First-principles data

| Crystal | Symmetry | System | Method | Result |
|---|---|---|---|---|
| gallium mononitride | - | Ca-Li pair ($\mathrm{Ca_{Ga}}$–$\mathrm{Li_{i}}$), charge +1, spin 1/2, about Cs symmetry, nucleus: Ga with 4 N at 1.92 to 1.96 Å, 1.96 Å from the atom with the most spin, mean of 2 alike | HSE | e²qQ/h for ⁶⁹Ga 24.4 MHz; η$_{EFG}$ 0.46; ∫(ρ↑ − ρ↓) dV over the atom's Voronoi cell -0.009 electrons; local s-channel spin population (PAW-sphere projection) -0.005 electrons; p-orbital spin population in the atom's PAW sphere -0.012 electrons; integrated d spin density inside the atomic PAW sphere 0.007 electrons |
| beta-Ga2O3 | C2/m | Be on Ga's site next to Mg on Ga's site, charge -1, spin 1/2, on the Ga site with 4 O at a mean 1.84 Å and the Ga site with 6 O at a mean 2.00 Å, about C1 symmetry, nucleus: Ga with 4 O at 1.81 to 1.91 Å, 1.91 Å from the atom with the most spin | PBEsol on HSE06 geometries | e²qQ/h for ⁶⁹Ga 24.2 MHz; ∫(ρ↑ − ρ↓) dV over the atom's Voronoi cell -0.005 electrons |
| 3C-SiC | F-43m | Ga on Si's site, 3C polytype, charge 0, spin 1/2, about C3v symmetry, nucleus: Ga with 4 C at 1.98 to 2.11 Å, part of the defect, 2.11 Å from the atom with the most spin | PBEsol on HSE06 geometries | e²qQ/h for ⁶⁹Ga 33.6 MHz; ∫(ρ↑ − ρ↓) dV over the atom's Voronoi cell 0.027 electrons |